According to r²SCAN + a Boltzmann size-effect model, Cu2As in P4/nmm, No. 129 ((001)-oriented single crystal, current in the (001) plane at 90° to [100], completely diffuse boundary scattering at the surfaces) (remark: not checked against measurements; its bulk resistivity comes from a calculation that missed its lab check) has a ρ_film (5 nm, 295 K) of 18.8 μΩ cm, a ρ_film (10 nm, 295 K) of 15.6 μΩ cm and a ρ_film (20 nm, 295 K) of 13.8 μΩ cm.

According to r²SCAN + a Boltzmann size-effect model, delta-Pd2Al3 in P-3m1 ((11-20) top surface, current along [0001], single crystal with fully diffuse surfaces) (remark: not checked against measurements; its bulk resistivity comes from a calculation that missed its lab check) has a ρ_film (5 nm, 295 K) of 18.6 μΩ cm, a ρ_film (10 nm, 295 K) of 14.2 μΩ cm and a ρ_film (20 nm, 295 K) of 11.3 μΩ cm.

According to r²SCAN + a Boltzmann size-effect model, body-centered cubic V ((001)-oriented single crystal, current in the (001) plane at 90° to [100], completely diffuse boundary scattering at the surfaces) (remark: the mean free path is too short for Boltzmann transport to be reliable) has a ρ_film (5 nm, 295 K) of 33.4 μΩ cm, a ρ_film (10 nm, 295 K) of 31.3 μΩ cm and a ρ_film (20 nm, 295 K) of 30.4 μΩ cm.

According to r²SCAN + a Boltzmann size-effect model, Ti3AlC2 MAX phase ((11-20)-oriented single crystal, current in the (11-20) plane at 90° to [1-100], completely diffuse boundary scattering at the surfaces) (remark: not checked against measurements; its bulk resistivity comes from a calculation that missed its lab check) has a ρ_film (5 nm, 295 K) of 139 μΩ cm, a ρ_film (10 nm, 295 K) of 105 μΩ cm and a ρ_film (20 nm, 295 K) of 85.4 μΩ cm.

According to RPBE + a Boltzmann size-effect model, L12 Al3Lu (grain-boundary-free, perfectly rough surfaces (p = 0), orientationally averaged) (remark: not checked against measurements; its bulk resistivity comes from a calculation that missed its lab check) has a ρ_film (5 nm, 295 K) of 20.7 μΩ cm, a ρ_film (10 nm, 295 K) of 15.2 μΩ cm, a ρ_film (20 nm, 295 K) of 12.1 μΩ cm and a ρ_film (50 nm, 295 K) of 10.2 μΩ cm.

According to r²SCAN + a Boltzmann size-effect model, MgAlSi in Pnma ((100) top surface, current in that plane and perpendicular to [010], single crystal with fully diffuse surfaces) (remark: not checked against measurements; its bulk resistivity comes from a calculation that missed its lab check) has a ρ_film (5 nm, 295 K) of 17.3 μΩ cm, a ρ_film (10 nm, 295 K) of 14.1 μΩ cm and a ρ_film (20 nm, 295 K) of 12.2 μΩ cm.

According to r²SCAN + a Boltzmann size-effect model, Ru2Si in Pnma, No. 62 ((110)-oriented single crystal, current in the (110) plane at 90° to [1-10], completely diffuse boundary scattering at the surfaces) (remark: not checked against measurements; its bulk resistivity comes from a calculation that missed its lab check) has a ρ_film (5 nm, 295 K) of 64.3 μΩ cm, a ρ_film (10 nm, 295 K) of 55.0 μΩ cm and a ρ_film (20 nm, 295 K) of 50.5 μΩ cm.

According to r²SCAN + a Boltzmann size-effect model, Pb in Fm-3m, No. 225 ((110) surface orientation, [1-10] transport direction, no grain boundaries, purely diffuse surface scattering) (remark: the phonons aren't converged; the lattice has imaginary phonons at 295 K in one or more functionals) has a ρ_film (5 nm, 295 K) of 22.0 μΩ cm, a ρ_film (10 nm, 295 K) of 20.0 μΩ cm and a ρ_film (20 nm, 295 K) of 18.9 μΩ cm.

At the r²SCAN + a Boltzmann size-effect model level, B2 AuZn in Pm-3m, No. 221 ((111) surface orientation, [10-1] transport direction, no grain boundaries, purely diffuse surface scattering) (remark: not checked against measurements; its bulk resistivity comes from a calculation that missed its lab check; the phonons aren't converged; the lattice has imaginary phonons at 295 K in one or more functionals) shows a ρ_film (5 nm, 295 K) of 19.3 μΩ cm, a ρ_film (10 nm, 295 K) of 14.8 μΩ cm and a ρ_film (20 nm, 295 K) of 12.5 μΩ cm.

At the r²SCAN + a Boltzmann size-effect model level, Ti3B4 in Immm ((011) top surface, current along [100], single crystal with fully diffuse surfaces) (remark: not checked against measurements; its bulk resistivity comes from a calculation that missed its lab check) shows a ρ_film (5 nm, 295 K) of 14.1 μΩ cm, a ρ_film (10 nm, 295 K) of 11.3 μΩ cm and a ρ_film (20 nm, 295 K) of 9.68 μΩ cm.

At the r²SCAN + a Boltzmann size-effect model level, Pt2Mo-type VNi2 in Immm ((111) top surface, current in that plane and perpendicular to [1-10], single crystal with fully diffuse surfaces) (remark: not checked against measurements; its bulk resistivity comes from a calculation that missed its lab check) shows a ρ_film (5 nm, 295 K) of 66.9 μΩ cm, a ρ_film (10 nm, 295 K) of 53.9 μΩ cm and a ρ_film (20 nm, 295 K) of 47.1 μΩ cm.

According to r²SCAN + a Boltzmann size-effect model, Nb2SnC MAX phase ((11-20) surface orientation, [1-100] transport direction, no grain boundaries, purely diffuse surface scattering) (remark: not checked against measurements; its bulk resistivity comes from a calculation that missed its lab check) has a ρ_film (5 nm, 295 K) of 22.9 μΩ cm, a ρ_film (10 nm, 295 K) of 18.7 μΩ cm and a ρ_film (20 nm, 295 K) of 16.3 μΩ cm.

According to r²SCAN + a Boltzmann size-effect model, CaNi2Si in P63/mmc, No. 194 ((11-20)-oriented single crystal, current in the (11-20) plane at 90° to [1-100], completely diffuse boundary scattering at the surfaces) (remark: not checked against measurements; its bulk resistivity comes from a calculation that missed its lab check) has a ρ_film (5 nm, 295 K) of 96.3 μΩ cm, a ρ_film (10 nm, 295 K) of 68.3 μΩ cm and a ρ_film (20 nm, 295 K) of 53.4 μΩ cm.

At the r²SCAN + a Boltzmann size-effect model level, V2B3 in Cmcm, No. 63 ((010) surface orientation, [001] transport direction, no grain boundaries, purely diffuse surface scattering) (remark: not checked against measurements; its bulk resistivity comes from a calculation that missed its lab check) shows a ρ_film (5 nm, 295 K) of 15.8 μΩ cm, a ρ_film (10 nm, 295 K) of 13.2 μΩ cm and a ρ_film (20 nm, 295 K) of 11.7 μΩ cm.

At the r²SCAN + a Boltzmann size-effect model level, NiB in Cmcm, No. 63 ((001)-oriented single crystal, current in the (001) plane at 90° to [100], completely diffuse boundary scattering at the surfaces) (remark: not checked against measurements; its bulk resistivity comes from a calculation that missed its lab check) shows a ρ_film (5 nm, 295 K) of 27.2 μΩ cm, a ρ_film (10 nm, 295 K) of 18.0 μΩ cm and a ρ_film (20 nm, 295 K) of 13.4 μΩ cm.

According to r²SCAN + a Boltzmann size-effect model, LuNi2Ge2 in I4/mmm, No. 139 ((110)-oriented single crystal, current in the (110) plane at 90° to [1-11], completely diffuse boundary scattering at the surfaces) (remark: not checked against measurements; its bulk resistivity comes from a calculation that missed its lab check) has a ρ_film (5 nm, 295 K) of 36.8 μΩ cm, a ρ_film (10 nm, 295 K) of 31.7 μΩ cm and a ρ_film (20 nm, 295 K) of 29.0 μΩ cm.

According to r²SCAN + a Boltzmann size-effect model, face-centered cubic Al ((110) surface orientation, [1-10] transport direction, no grain boundaries, purely diffuse surface scattering) has a ρ_film (5 nm, 295 K) of 5.09 μΩ cm, a ρ_film (10 nm, 295 K) of 3.74 μΩ cm and a ρ_film (20 nm, 295 K) of 2.98 μΩ cm.

At the r²SCAN + a Boltzmann size-effect model level, LiPd2Sn in Fm-3m ((111) top surface, current in that plane and perpendicular to [10-1], single crystal with fully diffuse surfaces) (remark: not checked against measurements; its bulk resistivity comes from a calculation that missed its lab check; the phonons aren't converged; the lattice has imaginary phonons at 295 K in one or more functionals) shows a ρ_film (5 nm, 295 K) of 17.7 μΩ cm, a ρ_film (10 nm, 295 K) of 13.5 μΩ cm and a ρ_film (20 nm, 295 K) of 11.2 μΩ cm.

At the PBEsol + a Boltzmann size-effect model level, ordered Mg0.5Zn0.5Ag in Fm-3m, No. 225 (grain-boundary-free, perfectly rough surfaces (p = 0), orientationally averaged) (remark: not checked against measurements; its bulk resistivity comes from a calculation that missed its lab check) shows a ρ_film (5 nm, 295 K) of 12.5 μΩ cm, a ρ_film (10 nm, 295 K) of 8.80 μΩ cm, a ρ_film (20 nm, 295 K) of 6.76 μΩ cm and a ρ_film (50 nm, 295 K) of 5.47 μΩ cm.

According to r²SCAN + a Boltzmann size-effect model, YPd in Cmcm, No. 63 ((001)-oriented single crystal, current in the (001) plane at 90° to [100], completely diffuse boundary scattering at the surfaces) (remark: not checked against measurements; its bulk resistivity comes from a calculation that missed its lab check) has a ρ_film (5 nm, 295 K) of 62.9 μΩ cm, a ρ_film (10 nm, 295 K) of 45.5 μΩ cm and a ρ_film (20 nm, 295 K) of 35.8 μΩ cm.

At the r²SCAN + a Boltzmann size-effect model level, HfNi2Si2 in I4/mmm ((111) top surface, current in that plane and perpendicular to [1-10], single crystal with fully diffuse surfaces) (remark: not checked against measurements; its bulk resistivity comes from a calculation that missed its lab check) shows a ρ_film (5 nm, 295 K) of 14.9 μΩ cm, a ρ_film (10 nm, 295 K) of 11.9 μΩ cm and a ρ_film (20 nm, 295 K) of 10.3 μΩ cm.

At the RPBE + a Boltzmann size-effect model level, B33 ZrAl (grain-boundary-free, perfectly rough surfaces (p = 0), orientationally averaged) (remark: not checked against measurements; its bulk resistivity comes from a calculation that missed its lab check) shows a ρ_film (5 nm, 295 K) of 61.5 μΩ cm, a ρ_film (10 nm, 295 K) of 52.0 μΩ cm, a ρ_film (20 nm, 295 K) of 47.4 μΩ cm and a ρ_film (50 nm, 295 K) of 44.8 μΩ cm.

At the r²SCAN + a Boltzmann size-effect model level, Heusler MgNi2In in Fm-3m ((110) top surface, current along [1-10], single crystal with fully diffuse surfaces) (remark: not checked against measurements; its bulk resistivity comes from a calculation that missed its lab check) shows a ρ_film (5 nm, 295 K) of 13.5 μΩ cm, a ρ_film (10 nm, 295 K) of 9.98 μΩ cm and a ρ_film (20 nm, 295 K) of 8.11 μΩ cm.

According to r²SCAN + a Boltzmann size-effect model, TiAl3-type HfGa3 ((100)-oriented single crystal, current in the (100) plane at 90° to [010], completely diffuse boundary scattering at the surfaces) (remark: not checked against measurements; its bulk resistivity comes from a calculation that missed its lab check) has a ρ_film (5 nm, 295 K) of 25.8 μΩ cm, a ρ_film (10 nm, 295 K) of 19.3 μΩ cm and a ρ_film (20 nm, 295 K) of 15.8 μΩ cm.

According to r²SCAN + a Boltzmann size-effect model, NbPd2 in Immm ((001) top surface, current in that plane and perpendicular to [100], single crystal with fully diffuse surfaces) (remark: not checked against measurements; its bulk resistivity comes from a calculation that missed its lab check) has a ρ_film (5 nm, 295 K) of 18.3 μΩ cm, a ρ_film (10 nm, 295 K) of 14.7 μΩ cm and a ρ_film (20 nm, 295 K) of 12.7 μΩ cm.

At the r²SCAN + a Boltzmann size-effect model level, B2 ScCu ((111) surface orientation, [10-1] transport direction, no grain boundaries, purely diffuse surface scattering) (remark: not checked against measurements; its bulk resistivity comes from a calculation that missed its lab check) shows a ρ_film (5 nm, 295 K) of 33.5 μΩ cm, a ρ_film (10 nm, 295 K) of 27.7 μΩ cm and a ρ_film (20 nm, 295 K) of 25.0 μΩ cm.

At the r²SCAN + a Boltzmann size-effect model level, BaAg5 in P6/mmm ((11-20) top surface, current along [0001], single crystal with fully diffuse surfaces) (remark: not checked against measurements; its bulk resistivity comes from a calculation that missed its lab check) shows a ρ_film (5 nm, 295 K) of 18.7 μΩ cm, a ρ_film (10 nm, 295 K) of 15.4 μΩ cm and a ρ_film (20 nm, 295 K) of 13.9 μΩ cm.

At the PBEsol + a Boltzmann size-effect model level, Al2NiSc in Cmcm (averaged over orientations, single crystal with fully diffuse surfaces) (remark: not checked against measurements; its bulk resistivity comes from a calculation that missed its lab check) shows a ρ_film (5 nm, 295 K) of 38.8 μΩ cm, a ρ_film (10 nm, 295 K) of 29.8 μΩ cm, a ρ_film (20 nm, 295 K) of 25.0 μΩ cm and a ρ_film (50 nm, 295 K) of 22.2 μΩ cm.

At the r²SCAN + a Boltzmann size-effect model level, delta-AuSn ((11-20) surface orientation, [0001] transport direction, no grain boundaries, purely diffuse surface scattering) (remark: not checked against measurements; its bulk resistivity comes from a calculation that missed its lab check) shows a ρ_film (5 nm, 295 K) of 29.4 μΩ cm, a ρ_film (10 nm, 295 K) of 21.5 μΩ cm and a ρ_film (20 nm, 295 K) of 17.3 μΩ cm.

According to r²SCAN + spin-orbit coupling + a Boltzmann size-effect model, C15 HfMo2 (grain-boundary-free, perfectly rough surfaces (p = 0), orientationally averaged) (remark: not checked against measurements; its bulk resistivity comes from a calculation that missed its lab check) has a ρ_film (5 nm, 295 K) of 23.6 μΩ cm, a ρ_film (10 nm, 295 K) of 18.0 μΩ cm, a ρ_film (20 nm, 295 K) of 15.0 μΩ cm and a ρ_film (50 nm, 295 K) of 13.1 μΩ cm.

According to r²SCAN + a Boltzmann size-effect model, β-NiAl ((001)-oriented single crystal, current in the (001) plane at 90° to [100], completely diffuse boundary scattering at the surfaces) (remark: not checked against measurements; its bulk resistivity comes from a calculation that missed its lab check) has a ρ_film (5 nm, 295 K) of 13.5 μΩ cm, a ρ_film (10 nm, 295 K) of 10.0 μΩ cm and a ρ_film (20 nm, 295 K) of 7.85 μΩ cm.

According to r²SCAN + a Boltzmann size-effect model, L12 NbRh3 ((110)-oriented single crystal, current in the (110) plane at 90° to [001], completely diffuse boundary scattering at the surfaces) (remark: not checked against measurements; its bulk resistivity comes from a calculation that missed its lab check) has a ρ_film (5 nm, 295 K) of 16.9 μΩ cm, a ρ_film (10 nm, 295 K) of 13.2 μΩ cm and a ρ_film (20 nm, 295 K) of 11.0 μΩ cm.